Calculated properties

formula; space group; theory; result
CoNi3Te8; C2/m, #12; r²SCAN+rVV10; "Ni 3d orbital occupancy per atom 8.8; DOS-weighted average of E − E_F over occupied Ni 3d states -2.60 eV; Co 3d orbital occupancy per atom 8.0; DOS-weighted average of E − E_F over occupied Co 3d states -1.86 eV; Te 5s orbital occupancy per atom 1.9; DOS-weighted average of E − E_F over occupied Te 5s states -11.78 eV"
Pt14RuFe; Amm2, #38; r²SCAN; "Fe 3d orbital occupancy per atom 6.4; DOS-weighted average of E − E_F over occupied Fe 3d states -3.97 eV; Ru 4d orbital occupancy per atom 7.2; DOS-weighted average of E − E_F over occupied Ru 4d states -2.90 eV; Pt 5d orbital occupancy per atom 8.9; DOS-weighted average of E − E_F over occupied Pt 5d states -3.49 eV"
InZn3Zr4; P4/mmm, #123; r²SCAN; "Zr 4d orbital occupancy per atom 3.4; DOS-weighted average of E − E_F over occupied Zr 4d states -1.84 eV; Zn 3d orbital occupancy per atom 9.9; DOS-weighted average of E − E_F over occupied Zn 3d states -7.45 eV; In 5s orbital occupancy per atom 1.1; DOS-weighted average of E − E_F over occupied In 5s states -6.36 eV"
Hf2Fe3Ga4; Fmmm; r²SCAN; "Ga 4p orbital occupancy per atom 2.3; DOS-weighted average of E − E_F over occupied Ga 4p states -3.70 eV"
HgCdS2; R3m; r²SCAN+rVV10; "Hg 5d orbital occupancy per atom 10; DOS-weighted average of E − E_VBM over occupied Hg 5d states -6.29 eV; Cd 4d orbital occupancy per atom 10; DOS-weighted average of E − E_VBM over occupied Cd 4d states -7.90 eV; S 3p orbital occupancy per atom 5.1; DOS-weighted average of E − E_VBM over occupied S 3p states -2.43 eV"
C14H8CuF4O5; P-1, #2; r²SCAN+rVV10; "O 2p orbital occupancy per atom 4.8; DOS-weighted average of E − E_VBM over occupied O 2p states -4.31 eV; F 2p orbital occupancy per atom 5.3; DOS-weighted average of E − E_VBM over occupied F 2p states -5.95 eV"
In3ZrLa12; P4/mmm, #123; r²SCAN; "La 5d orbital occupancy per atom 2.3; DOS-weighted average of E − E_F over occupied La 5d states -1.02 eV; La 4f orbital occupancy per atom 0.1; DOS-weighted average of E − E_F over occupied La 4f states -0.69 eV; Zr 4d orbital occupancy per atom 2.8; DOS-weighted average of E − E_F over occupied Zr 4d states -0.82 eV"
K2HF; R-3m, #166; r²SCAN; "K 3p orbital occupancy per atom 6.0; DOS-weighted average of E − E_VBM over occupied K 3p states -12.72 eV; H 1s orbital occupancy per atom 1.6; DOS-weighted average of E − E_VBM over occupied H 1s states -0.27 eV; F 2p orbital occupancy per atom 5.8; DOS-weighted average of E − E_VBM over occupied F 2p states -3.25 eV"
C4H10BN3; P2_1/c, #14; r²SCAN+rVV10; "C 2p orbital occupancy per atom 2.8; DOS-weighted average of E − E_VBM over occupied C 2p states -4.81 eV; H 1s orbital occupancy per atom 0.8; DOS-weighted average of E − E_VBM over occupied H 1s states -3.83 eV; B 2p orbital occupancy per atom 2.7; DOS-weighted average of E − E_VBM over occupied B 2p states -1.36 eV"
Ni3Fe; C2/m, #12; r²SCAN; "Fe 3d orbital occupancy per atom 6.6; DOS-weighted average of E − E_F over occupied Fe 3d states -3.32 eV; Ni 3d orbital occupancy per atom 8.8; DOS-weighted average of E − E_F over occupied Ni 3d states -2.36 eV"
Au4PtPd; Amm2, #38; r²SCAN; "Pd 4d orbital occupancy per atom 9.5; DOS-weighted average of E − E_F over occupied Pd 4d states -1.98 eV; Pt 5d orbital occupancy per atom 9.2; DOS-weighted average of E − E_F over occupied Pt 5d states -2.38 eV; Au 5d orbital occupancy per atom 9.7; DOS-weighted average of E − E_F over occupied Au 5d states -4.11 eV"
Al5Ga12Zn2; C2/m, #12; r²SCAN; "Zn 3d orbital occupancy per atom 9.9; DOS-weighted average of E − E_F over occupied Zn 3d states -7.83 eV; Ga 4s orbital occupancy per atom 1.2; DOS-weighted average of E − E_F over occupied Ga 4s states -5.68 eV; Ga 4p orbital occupancy per atom 2.0; DOS-weighted average of E − E_F over occupied Ga 4p states -4.13 eV"
CdPd2Yb2; P4/mbm, #127; r²SCAN; "Yb 5d orbital occupancy per atom 1.9; DOS-weighted average of E − E_F over occupied Yb 5d states -2.56 eV; Yb 4f orbital occupancy per atom 13.7; DOS-weighted average of E − E_F over occupied Yb 4f states -0.25 eV; Pd 4d orbital occupancy per atom 9.4; DOS-weighted average of E − E_F over occupied Pd 4d states -3.13 eV"
Be4KP3; P4/mmm, #123; r²SCAN; "K 3p orbital occupancy per atom 6.0; DOS-weighted average of E − E_VBM over occupied K 3p states -14.37 eV; P 3p orbital occupancy per atom 3.8; DOS-weighted average of E − E_VBM over occupied P 3p states -3.06 eV"
CoPd3; R-3m; r²SCAN; "Co 3d orbital occupancy per atom 7.6; DOS-weighted average of E − E_F over occupied Co 3d states -2.80 eV; Pd 4d orbital occupancy per atom 9.3; DOS-weighted average of E − E_F over occupied Pd 4d states -2.83 eV"
SnZnKTe3; P2_1/m, #11; r²SCAN+rVV10; "Sn 5p orbital occupancy per atom 2.1; Te 5s orbital occupancy per atom 1.8; DOS-weighted average of E − E_F over occupied Te 5s states -11.04 eV; Te 5p orbital occupancy per atom 4.7; DOS-weighted average of E − E_F over occupied Te 5p states -2.36 eV"
Rh5V4Mg; P4/mmm, #123; r²SCAN; "V 3d orbital occupancy per atom 3.8; DOS-weighted average of E − E_F over occupied V 3d states -2.25 eV; Rh 4d orbital occupancy per atom 8.3; DOS-weighted average of E − E_F over occupied Rh 4d states -3.15 eV"
C19H14Cl3N2ORh; P-1, #2; r²SCAN+rVV10; "C 2p orbital occupancy per atom 2.7; DOS-weighted average of E − E_VBM over occupied C 2p states -5.13 eV; O 2p orbital occupancy per atom 4.4; DOS-weighted average of E − E_VBM over occupied O 2p states -6.31 eV; Cl 3p orbital occupancy per atom 5.3; DOS-weighted average of E − E_VBM over occupied Cl 3p states -2.68 eV"
Al8ScCa3; P3m1, #156; r²SCAN; "Sc 3d orbital occupancy per atom 1.8; DOS-weighted average of E − E_F over occupied Sc 3d states -1.35 eV; Al 3p orbital occupancy per atom 2.5; DOS-weighted average of E − E_F over occupied Al 3p states -2.98 eV"
Sc2CoSn2; Ibam; r²SCAN; "Sn 5p orbital occupancy per atom 3.1; DOS-weighted average of E − E_F over occupied Sn 5p states -2.56 eV"
WMg2O5; Cmcm, #63; r²SCAN; "W 5d orbital occupancy per atom 3.0; DOS-weighted average of E − E_VBM over occupied W 5d states -4.59 eV; O 2p orbital occupancy per atom 5.1; DOS-weighted average of E − E_VBM over occupied O 2p states -2.44 eV"
RuMo5V6; Immm, #71; r²SCAN; "V 3d orbital occupancy per atom 3.9; DOS-weighted average of E − E_F over occupied V 3d states -1.85 eV; Mo 4d orbital occupancy per atom 5.4; DOS-weighted average of E − E_F over occupied Mo 4d states -2.30 eV; Ru 4d orbital occupancy per atom 7.3; DOS-weighted average of E − E_F over occupied Ru 4d states -3.02 eV"
InAuAgBa; R3m, #160; r²SCAN; "In 5s orbital occupancy per atom 1.5; DOS-weighted average of E − E_F over occupied In 5s states -5.77 eV; In 5p orbital occupancy per atom 2.8; DOS-weighted average of E − E_F over occupied In 5p states -2.36 eV"
Bi2NiTiO6; P21/c; r²SCAN+U; "Ti 3d orbital occupancy per atom 1.9; DOS-weighted average of E − E_VBM over occupied Ti 3d states -3.66 eV; O 2p orbital occupancy per atom 5.0; DOS-weighted average of E − E_VBM over occupied O 2p states -2.96 eV"
kotoite-type Cd3B2O6; -; r²SCAN; "Cd 4d orbital occupancy per atom 9.9; DOS-weighted average of E − E_VBM over occupied Cd 4d states -6.72 eV; B 2p orbital occupancy per atom 1.0; DOS-weighted average of E − E_VBM over occupied B 2p states -4.89 eV; O 2p orbital occupancy per atom 5.1; DOS-weighted average of E − E_VBM over occupied O 2p states -3.25 eV"
PdPbLi4O6; C2, #5; r²SCAN; "O 2p orbital occupancy per atom 5.0; DOS-weighted average of E − E_VBM over occupied O 2p states -2.23 eV"
Na3MoO3F3; R3; r²SCAN; "Mo 4d orbital occupancy per atom 3.3; DOS-weighted average of E − E_VBM over occupied Mo 4d states -3.37 eV; O 2p orbital occupancy per atom 4.8; DOS-weighted average of E − E_VBM over occupied O 2p states -1.32 eV; F 2p orbital occupancy per atom 5.7; DOS-weighted average of E − E_VBM over occupied F 2p states -2.24 eV"
Li3CoB2O6; P-1, #2; r²SCAN+U; "Co 3d orbital occupancy per atom 6.8; DOS-weighted average of E − E_VBM over occupied Co 3d states -4.48 eV; B 2p orbital occupancy per atom 1.0; DOS-weighted average of E − E_VBM over occupied B 2p states -4.20 eV; O 2p orbital occupancy per atom 5.1; DOS-weighted average of E − E_VBM over occupied O 2p states -2.64 eV"
La3AuC; P21/m; r²SCAN; "La 5d orbital occupancy per atom 2.1; La 4f orbital occupancy per atom 0.2; DOS-weighted average of E − E_F over occupied La 4f states -1.72 eV; Au 5d orbital occupancy per atom 9.6; DOS-weighted average of E − E_F over occupied Au 5d states -4.87 eV; C 2p orbital occupancy per atom 3.1"
Fe3Ho2Si5; P4/mnc, #128; r²SCAN; "Ho 5d orbital occupancy per atom 2.5; DOS-weighted average of E − E_F over occupied Ho 5d states -3.16 eV; Fe 3d orbital occupancy per atom 7.1; DOS-weighted average of E − E_F over occupied Fe 3d states -1.88 eV; Si 3p orbital occupancy per atom 2.8; DOS-weighted average of E − E_F over occupied Si 3p states -4.03 eV"
CH7N7O4; P-1; r²SCAN+rVV10; "C 2p orbital occupancy per atom 1.8; DOS-weighted average of E − E_VBM over occupied C 2p states -6.09 eV; H 1s orbital occupancy per atom 0.5; DOS-weighted average of E − E_VBM over occupied H 1s states -7.31 eV; O 2p orbital occupancy per atom 4.4; DOS-weighted average of E − E_VBM over occupied O 2p states -3.43 eV"
Hf2MoO12P2; Pbcn, #60; r²SCAN; "O 2p orbital occupancy per atom 4.9; DOS-weighted average of E − E_VBM over occupied O 2p states -2.52 eV"